hybrid DFT (HSE06) gives KNaMg2Bi2 [P4mm] a calculated band gap of 0.7 eV.
DD-PBE0 gives InAl2BN4 [P-42m] a calculated band gap of 3.4 eV.
DFT (PBEsol) gives SrCuGe3 [I4mm] a lattice parameter a of 4.428 angstrom, a c-axis length of 9.942 angstrom, a crystal density of 6.287 g/cc and an average distance from each atom to its closest neighbor of 2.610 angstrom.
DFT (PBEsol) gives cubic MgLaCu2 [Fm-3m, #225] (ε_biax = +3.6% in the (111) plane) (remark: doubtful) an energy relative to the unstrained structure of 10.66 meV/atom.
HSE03 predicts that TiMoC2 [R3m] has a calculated band gap of 0.0 eV.
DFT (r2SCAN) gives BeMgCd2Te4 [P-42m] (+1.6% biaxial strain in the (001) plane, other dimensions held) an energy relative to the unstrained structure of 4.667 meV/atom and a mean in-plane stress (negative in compression) of 1.435 GPa.
GFN1-xTB (tight binding) gives tetragonal Al3PAs2 [I-4m2, #119] (ε_biax = -0.8% in the (110) plane) (remark: without LO-TO splitting) a highest-frequency Γ mode without LO–TO splitting of 403 cm⁻¹.
PET-OMAD-S (machine-learned potential) predicts that TiWGe [P-62m] has a formation energy per atom of -0.4 eV atom⁻¹.
DFT (r2SCAN) predicts that Sr3Ca3GeO8 [C2/m] (-3% biaxial strain in the (001) plane) has an ε(0) of 19.
DFT (PBEsol) gives rhombohedral MgIn2HfO6 [R3, #146] an ε(0) of 15.
MACE-MPA-0 (machine-learned potential) predicts that trigonal ZrVN [P3m1, #156] has an average volume per atom of 13 Å³/atom.
DFT (r2SCAN) gives hexagonal Ba2CuZnSn2 [P-6m2, #187] a formation energy per atom of -0.5 eV atom⁻¹.
hybrid DFT (HSE06) gives monoclinic Pt8NiAg [P2/m, #10] a DOS near EF (about ±0.4 eV) of 0.578 states/eV per atom, a spin polarization near the Fermi level of -37.75 % and a maximum local spin moment of 1.416 μB.
DFT (PBEsol) gives KNaLi2Be4SbP3 [Cm] (remark: doubtful: the cell and its end members may not have kept one structure) an enthalpy of mixing ΔH_mix from the C2/m end members KNaLi2Be4P4 and KNaLi2Be4Sb4 of 32.55 meV/atom.
hybrid DFT (HSE06) gives BaMgGaSn2 [I-4m2] a calculated band gap of 0.0 eV.
hybrid DFT (HSE06) gives triclinic Zn2Ge2P2SbAs [P1, #1] (ε_biax = +1.6% in the (001) plane) a calculated direct gap Eg,dir of 1.052 eV, an energy relative to the unstrained structure of 3.945 meV/atom and a mean in-plane stress (negative in compression) of 1.699 GPa.
DFT (r2SCAN) gives cubic Cu3AsS4 [P-43m, #215] (ε_biax = +0.8% in the (001) plane) a DOS near EF (about ±0.2 eV) of 0.285 states/eV per atom, an energy relative to the unstrained structure of 0.680 meV/atom and a mean in-plane stress (negative in compression) of 0.702 GPa.
MACE-MPA-0 (machine-learned potential) gives C15 NbCo2 (remark: without LO-TO splitting) a highest-frequency Γ mode without LO–TO splitting of 314 cm⁻¹.
PET-OMat-S (machine-learned potential) gives orthorhombic SbBPAs [Pmm2, #25] a formation energy per atom of 0.1 eV atom⁻¹.
PET-MAD-S 1.6 (machine-learned potential) gives triclinic KAgZnSeS [P-1, #2] a Voigt–Reuss–Hill shear modulus of 8.91 GPa, a Hill-averaged Young's modulus of 23.65 GPa, a Poisson's ratio νH in the Hill approximation of 0.328, a polycrystalline longitudinal elastic wave velocity vl of 2.884 km s⁻¹, a transverse elastic wave velocity in the polycrystal of 1.460 km s⁻¹ and a Debye temperature from elastic constants of 165.1 K.
hybrid DFT (HSE06) predicts that tetragonal AgCd2AlTe4 [I-42m, #121] (at 6 GPa) has a calculated direct gap Eg,dir of 2.176 eV.
r2SCAN+D3(BJ) predicts that orthorhombic MoW2N6 [C222, #21] (remark: doubtful) has an ε∞ (isotropic average) of 10.17 and a zero-frequency electronic refractive index (directional average) of 3.189.
DFT-LDA gives trigonal SnGe4C [P3m1, #156] (remark: without LO-TO splitting) a highest-frequency Γ mode without LO–TO splitting of 631 cm⁻¹.
DFT-LDA predicts that Ca2MgNBi [P4/mmm] (remark: without LO-TO splitting) has a highest-frequency Γ mode without LO–TO splitting of 439 cm⁻¹.
HSE12s gives tetragonal Ag2Zn [I4/mmm, #139] a calculated band gap of 0.0 eV.
DFT (PBEsol) gives rhombohedral MgTiN2 [R-3m, #166] an average volume per atom of 10 Å³/atom.
PET-OMAD-S (machine-learned potential) gives NbPd6Sb [P4/mmm] a lowest optical phonon frequency at Γ (imaginary shown as negative) of 85.14 cm⁻¹.
r2SCAN+D3(BJ) predicts that triclinic Li2CaMgBr5Cl [P1, #1] (remark: doubtful: it includes the strain energy of another functional's geometry) has an enthalpy of mixing ΔH_mix from the R3 end members Li2CaMgCl6 and Li2CaMgBr6 of 0.971 meV/atom.
optB88-vdW gives monoclinic Ag2GaBTe2Se2 [C2, #5] (remark: doubtful: it includes the strain energy of another functional's geometry) an enthalpy of mixing ΔH_mix from the I-4 end members Ag2GaBSe4 and Ag2GaBTe4 of 9.404 meV/atom.
DFT (r2SCAN) gives BeTe [F-43m] (+3.38% shear strain between [110] and [001]) a lowest optical phonon frequency at Γ (imaginary shown as negative) of 443.9 cm⁻¹, a κl,avg (300 K) of 73.11 W/(m·K) and a mean phonon thermal conductivity κph at room temperature, excluding phonon-isotope scattering of 135.6 W/(m·K).
rev-vdW-DF2 gives BaTl2Se4 [Cccm] (remark: without LO-TO splitting) a highest-frequency Γ mode without LO–TO splitting of 194 cm⁻¹.
hybrid DFT (HSE06) predicts that Sn3SiGe4 [Cm] (at 1 GPa) has a DOS near EF (about ±0.2 eV) of 0.036 states/eV per atom.